Calculated properties

formula	symmetry	case	theory	remark	result
K single atom on a free-standing 1H-MoTe2 monolayer with a single O-for-Te substitution in the top Te layer	-	-	r2SCAN+rVV10	this method missed its lab check	E_sheet + E_free atom − E_sheet+atom at the most stable site 2.38 eV; saddle-point energy for permeation relative to the free atom 2.95 eV; energy at the most stable site relative to bulk K -1.46 eV; saddle-point energy for K permeation through the sheet, relative to bulk K 3.87 eV; energy of the lowest-energy site referenced to the adatom on the pristine sheet -0.86 eV; energy relative to an adatom on the pristine sheet at the transition state for passing through 4.46 eV
aluminium	Fm-3m	Mo_Al + N_i defect complex, 108-site supercell, 4.29 Å apart, sharing 1 host neighbour, N beside 4 Al	PBEsol on rescaled r2SCAN geometries	not checked against measurements; takes r2SCAN's k-mesh correction, which is too large for this functional; the interaction reaches far, so further shells and periodic images may matter; may not be converged with the k-mesh	binding energy (positive for attraction) 0.153 eV
copper	Fm-3m	B_i-N_i defect pair, 108-site supercell, 4.35 Å apart, sharing no host neighbours, B beside 6 Cu, N beside 6 Cu	r²SCAN	not checked against measurements; the lone B has another site of nearly the same energy; may not be converged with the k-mesh	binding energy (positive for attraction) 0.030 eV
one Ca atom on free-standing monolayer 1H-WS2 with two S vacancies, one in each face and as close as they can be	-	-	r2SCAN+rVV10	this method missed its lab check	E_sheet + E_free atom − E_sheet+atom at the most stable site 3.42 eV; saddle-point energy for permeation relative to the free atom 3.83 eV; energy at the most stable site relative to bulk Ca -1.19 eV; saddle-point energy for Ca permeation through the sheet, relative to bulk Ca 6.07 eV; energy of the lowest-energy site referenced to the adatom on the pristine sheet -2.21 eV; energy relative to an adatom on the pristine sheet at the transition state for passing through 5.05 eV
one Ag atom on defective free-standing monolayer 1H-MoS2 (a single V_S in the upper face) under 4% biaxial tension	-	-	rev-vdW-DF2 on r2SCAN+rVV10 geometries	the same calculation in r2SCAN+rVV10 missed its lab check	E_sheet + E_free atom − E_sheet+atom at the most stable site 2.65 eV; saddle-point energy for permeation relative to the free atom 1.45 eV; energy of the lowest-energy site referenced to the adatom on the pristine sheet -1.92 eV; energy relative to an adatom on the pristine sheet at the transition state for passing through 2.18 eV
single Bi atom on freestanding pristine monolayer 1H-TaS2	-	-	RPBE on rev-vdW-DF2 geometries	the same calculation in r2SCAN+rVV10 missed its lab check	E_sheet + E_free atom − E_sheet+atom at the most stable site 1.44 eV; saddle-point energy for permeation relative to the free atom 4.27 eV
one Ir atom on free-standing pristine monolayer h-BN, at 2% biaxial tension	-	-	HSE06+rVV10 on r2SCAN+rVV10 geometries	the same calculation in r2SCAN+rVV10 missed its lab check	E_sheet + E_free atom − E_sheet+atom at the most stable site 1.01 eV; saddle-point energy for permeation relative to the free atom 3.56 eV
single Hf atom on freestanding pristine monolayer 1H-WS2	-	-	r2SCAN+rVV10	this method missed its lab check; a lower state that displaces an atom of the sheet isn't counted	E_sheet + E_free atom − E_sheet+atom at the most stable site 2.17 eV; energy at the most stable site relative to bulk Hf 4.52 eV
Pt single atom on defective free-standing graphene with one C vacancy	-	-	r2SCAN+rVV10	this method missed its lab check	E_sheet + E_free atom − E_sheet+atom at the most stable site 7.50 eV; saddle-point energy for permeation relative to the free atom -4.31 eV; energy at the most stable site relative to bulk Pt -1.39 eV; saddle-point energy for Pt permeation through the sheet, relative to bulk Pt 1.80 eV; energy of the lowest-energy site referenced to the adatom on the pristine sheet -5.75 eV; energy relative to an adatom on the pristine sheet at the transition state for passing through -2.56 eV
single V atom on freestanding pristine monolayer 1H-MoSe2	-	-	rev-vdW-DF2 on r2SCAN+rVV10 geometries	the same calculation in r2SCAN+rVV10 missed its lab check	E_sheet + E_free atom − E_sheet+atom at the most stable site 2.77 eV
single-atom Ca on a suspended graphene monolayer with a 21.8° misorientation tilt grain boundary built from pentagons and heptagons	-	-	RPBE on r2SCAN+rVV10 geometries	the same calculation in r2SCAN+rVV10 missed its lab check	E_sheet + E_free atom − E_sheet+atom at the most stable site 1.14 eV; saddle-point energy for permeation relative to the free atom 7.92 eV; energy of the lowest-energy site referenced to the adatom on the pristine sheet -0.78 eV; energy relative to an adatom on the pristine sheet at the transition state for passing through 8.27 eV
isolated Ru atom on free-standing monolayer 1H-MoS2 with one Re-for-Mo substitution	-	-	HSE06+rVV10 on r2SCAN+rVV10 geometries	the same calculation in r2SCAN+rVV10 missed its lab check	E_sheet + E_free atom − E_sheet+atom at the most stable site 3.06 eV; saddle-point energy for permeation relative to the free atom -0.37 eV; energy of the lowest-energy site referenced to the adatom on the pristine sheet -0.57 eV; energy relative to an adatom on the pristine sheet at the transition state for passing through 2.12 eV
one silver atom on an unsupported, defect-free monolayer of 1T-PtS2	-	-	rev-vdW-DF2 on r2SCAN+rVV10 geometries	the same calculation in r2SCAN+rVV10 missed its lab check	E_sheet + E_free atom − E_sheet+atom at the most stable site 1.12 eV
Pt single atom on free-standing 1L h-BN with a four-atom vacancy cluster (one N plus three neighbours) terminated by 6 H, one per rim atom	-	-	r2SCAN+rVV10	this method missed its lab check	E_sheet + E_free atom − E_sheet+atom at the most stable site 1.92 eV; saddle-point energy for permeation relative to the free atom -0.82 eV; energy at the most stable site relative to bulk Pt 4.19 eV; saddle-point energy for Pt permeation through the sheet, relative to bulk Pt 5.29 eV; energy of the lowest-energy site referenced to the adatom on the pristine sheet -0.22 eV; energy relative to an adatom on the pristine sheet at the transition state for passing through 0.88 eV
one Zn atom on free-standing monolayer 1H-MoS2 with three empty S columns about one ring	-	-	RPBE on r2SCAN+rVV10 geometries	the same calculation in r2SCAN+rVV10 missed its lab check	E_sheet + E_free atom − E_sheet+atom at the most stable site 1.47 eV; saddle-point energy for permeation relative to the free atom 0.74 eV; energy of the lowest-energy site referenced to the adatom on the pristine sheet -1.62 eV; energy relative to an adatom on the pristine sheet at the transition state for passing through 0.59 eV
single Br atom on free-standing nanoporous graphene (one hexagon of six C atoms removed, 6 pore-edge atoms substituted by O)	-	-	r2SCAN+rVV10	barely checked against measurements	E_bind at the global-minimum site (free-atom reference, bound states positive) 0.92 eV; energy relative to ½ Br2 (at its deepest site) 0.24 eV
one Li atom on a free-standing 1H-MoS2 monolayer with a top-bottom S vacancy pair at the closest possible separation	-	-	r2SCAN+rVV10	this method missed its lab check	E_sheet + E_free atom − E_sheet+atom at the most stable site 2.67 eV; energy at the most stable site relative to bulk Li -1.05 eV; energy of the lowest-energy site referenced to the adatom on the pristine sheet -0.77 eV
lone Ca atom on a substrate-free pristine InSe single layer	-	-	rev-vdW-DF2 on r2SCAN+rVV10 geometries	the same calculation in r2SCAN+rVV10 missed its lab check	E_sheet + E_free atom − E_sheet+atom at the most stable site 2.90 eV
one Cu atom on free-standing monolayer 1H-MoSe2 with two Se vacancies, one in each face and as close as they can be	-	-	r2SCAN+rVV10	this method missed its lab check	E_sheet + E_free atom − E_sheet+atom at the most stable site 3.11 eV; saddle-point energy for permeation relative to the free atom -1.10 eV; energy at the most stable site relative to bulk Cu 1.03 eV; saddle-point energy for Cu permeation through the sheet, relative to bulk Cu 3.03 eV; energy of the lowest-energy site referenced to the adatom on the pristine sheet -1.49 eV; energy relative to an adatom on the pristine sheet at the transition state for passing through 0.52 eV
single Nb atom on freestanding pristine monolayer 1H-WS2	-	-	r2SCAN+rVV10	this method missed its lab check; a lower state that displaces an atom of the sheet isn't counted	E_sheet + E_free atom − E_sheet+atom at the most stable site 2.07 eV; energy at the most stable site relative to bulk Nb 4.70 eV
lone Cr atom on a substrate-free pristine InSe single layer	-	-	r2SCAN+rVV10	this method missed its lab check	E_sheet + E_free atom − E_sheet+atom at the most stable site 1.57 eV; energy at the most stable site relative to bulk Cr 2.18 eV
lone ruthenium adatom on suspended monolayer 1H-WSe2 with one W vacancy and its entire first Se coordination shell of six atoms also vacant	-	-	r2SCAN+rVV10	this method missed its lab check; the empty opening is metastable	E_sheet + E_free atom − E_sheet+atom at the most stable site 6.75 eV; energy at the most stable site relative to bulk Ru -0.08 eV; energy of the lowest-energy site referenced to the adatom on the pristine sheet -4.58 eV
single Ru atom on defective monolayer h-BN (free-standing, 4-atom vacancy: one B and its three first neighbours)	-	-	rev-vdW-DF2 on r2SCAN+rVV10 geometries	the same calculation in r2SCAN+rVV10 missed its lab check	E_sheet + E_free atom − E_sheet+atom at the most stable site 4.30 eV; energy of the lowest-energy site referenced to the adatom on the pristine sheet -3.15 eV
lone magnesium adatom on suspended monolayer 1H-WSe2 with one W vacancy and its entire first Se coordination shell of six atoms also vacant	-	-	RPBE on r2SCAN+rVV10 geometries	the same calculation in r2SCAN+rVV10 missed its lab check; the empty opening is metastable	E_sheet + E_free atom − E_sheet+atom at the most stable site 3.47 eV; energy of the lowest-energy site referenced to the adatom on the pristine sheet -3.52 eV